Simulation summary

crystal & space group & system & functional & remark & result & experiment \\
\hline
AlScN$_2$ & R3m & uniaxial [1$\bar{1}$00] strain of +0.5% & DFT (PBEsol) & doubtful & hole mass (harmonic mean over directions) 2.175 m_e & - \\
Li2PtCl6 & Fm-3m & - & SCAN & - & hole mass (harmonic mean over directions) 2.109 m_e & - \\
InGa2AlP4 & P-4m2 & - & PBE+D3 & - & hole mass (harmonic mean over directions) 0.224 m_e & - \\
Al$_2$GaP$_2$As & P3m1 & cell parameters taken from InAl$_2$P$_2$As & rSCAN & - & hole mass (harmonic mean over directions) 0.217 m_e & - \\
AlIn$_2$N$_3$ & P$\bar{3}$m1 & +2.4% strain along the [0001] axis, no transverse cell relaxation & DFT (PBEsol) & - & hole mass (harmonic mean over directions) 0.653 m_e; energy relative to the unstrained cell 8.123 meV/atom; uniaxial stress, positive in tension 9.702 GPa & - \\
zinc-blende AlP & F-43m & +0.8% uniaxial strain along [001] & DFT-LDA & - & hole mass (harmonic mean over directions) 0.346 m_e; energy relative to the unstrained cell 0.335 meV/atom; uniaxial stress, positive in tension 0.699 GPa & - \\
zinc blende ZnO & - & external pressure of 5 GPa & DFT (PBEsol) & - & hole mass (harmonic mean over directions) 0.367 m_e; shear modulus (Hill average) 34.30 GPa; Young's modulus (Hill average) 96.39 GPa; elastic constant C11 189.5 GPa; elastic constant C12 158.5 GPa & ZnO (P63mc) at ambient pressure: hole mass = 0.59 m_e (overall value), shear modulus = 45.5 GPa (single crystal, 298 K), Young's modulus = 124 GPa (298 K) \\
InScN$_2$ & R$\bar{3}$m & - & r2SCAN meta-GGA & - & hole mass (harmonic mean over directions) 0.423 m_e & - \\
ZnSiN2 & R3m & +0.75% biaxial strain in the (0001) plane & r2SCAN+D4 & - & hole mass (harmonic mean over directions) 0.673 m_e; energy relative to the unstrained cell 1.470 meV/atom; mean in-plane stress, positive in tension 3.228 GPa & - \\
Zn$_2$STe & P$\bar{4}$m2 & - & optB86b-vdW & - & hole mass (harmonic mean over directions) 0.235 m_e & - \\
rock-salt NaCl & Fm-3m & - & DFT (PBEsol) & - & hole mass (harmonic mean over directions) 1.242 m_e & - \\
SiC & P$\bar{6}$m2 & - & r2SCAN meta-GGA & - & hole mass (harmonic mean over directions) 0.531 m_e & SiC (alpha, wurtzite, P63mc): hole mass = 1 m_e (300 K) \\
MgHgS2 & P-4m2 & -2% biaxial strain in the (001) plane & r2SCAN meta-GGA & - & hole mass (harmonic mean over directions) 0.424 m_e; energy relative to the unstrained cell 3.090 meV/atom; mean in-plane stress, positive in tension -1.014 GPa & - \\
InNaSe$_2$ & R$\bar{3}$m & cell parameters taken from NaInS$_2$ & TASK & - & hole mass (harmonic mean over directions) 0.624 m_e & - \\
zinc blende InP & F$\bar{4}$3m & (001) biaxial strain, ε = -1.5% & GLLB-SC & - & hole mass (harmonic mean over directions) 0.184 m_e & unstrained InP (F-43m): hole mass = 0.4 m_e (298 K) \\
antifluorite Li$_2$Te & - & - & DFT (PBEsol) & - & hole mass (harmonic mean over directions) 0.453 m_e & - \\
SnSiO$_4$ & Cmmm & - & DFT (PBEsol) & - & hole mass (harmonic mean over directions) 1.375 m_e; shear modulus (Hill average) 129.1 GPa; Young's modulus (Hill average) 328.5 GPa; Poisson's ratio (Hill average) 0.273; longitudinal speed of sound in a polycrystal 8.384 km/s & - \\
AlSc$_2$N$_3$ & I4/mmm & +4.5% strain along the [001] axis, no transverse cell relaxation & DFT (PBEsol) & - & hole mass (harmonic mean over directions) 0.327 m_e; energy relative to the unstrained cell 21.73 meV/atom; uniaxial stress, positive in tension 13.88 GPa & - \\
hexagonal K$_3$Sb & - & - & DFT (PBE) & doubtful & hole mass (harmonic mean over directions) 1.482 m_e & - \\
delafossite CuInO2 & R-3m & - & PBE+U & doubtful: the gap is so narrow that the bands may be inverted & hole mass (harmonic mean over directions) 2.857 m_e & - \\
TiPbO$_3$ & P4mm & external pressure of 12 GPa & DFT (PBEsol) & - & hole mass (harmonic mean over directions) 0.399 m_e; shear modulus (Hill average) 90.17 GPa; Young's modulus (Hill average) 237.0 GPa; elastic constant C11 388.8 GPa; elastic constant C12 156.7 GPa & TiPbO3 (P4mm) at ambient pressure: Young's modulus = 81 GPa (298 K), C11 = 235 GPa (single crystal, Brillouin scattering); TiPbO3 (tetragonal, P4mm) at ambient pressure: C12 = 90 GPa \\
B1 BaS & - & (001) biaxial strain, ε = +1% & PW91 & - & hole mass (harmonic mean over directions) 0.604 m_e & - \\
half-Heusler FeTaSb & F$\bar{4}$3m & - & DFT-LDA & - & hole mass (harmonic mean over directions) 0.904 m_e; shear modulus (Hill average) 101.1 GPa; Young's modulus (Hill average) 260.3 GPa; elastic constant C11 376.3 GPa; elastic constant C12 118.4 GPa & - \\
rock salt SrO & Fm$\bar{3}$m & (111) biaxial strain, ε = -1% & GLLB-SC & doubtful & hole mass (harmonic mean over directions) 1.041 m_e & - \\